Calculated properties

thallous thiocyanate (#57) was studied in r2SCAN+rVV10, where its net magnetic moment equals 0.00 μB/atom. PdSnS (#198) was studied in r²SCAN, where its net magnetic moment equals 0.00 μB/atom. Within rev-vdW-DF2, cubic elpasolite Cs2KInCl6 is found to have a net magnetic moment of 0.00 μB/atom. Ag2Sn (#62) was studied in r²SCAN, where its net magnetic moment equals 0.00 μB/atom.